First-principles data

Formula	Space group	Functional	Volumetric latent heat ρL_f (with ρ of the cold crystal) [kJ/cm³]
Ca<sub>5</sub>Cu<sub>2</sub>Cd	I4/mcm	PET-MAD corrected by r2SCAN	0.54
Hf<sub>5</sub>NiSb<sub>3</sub>	P6<sub>3</sub>/mcm	PET-OMat corrected by r2SCAN	1.99
Cu<sub>3</sub>Be<sub>2</sub>Zn	P4/mmm	PET-MAD corrected by r2SCAN	1.93
Ti<sub>2</sub>Cu	I4/mmm	PET-MAD corrected by r2SCAN	1.94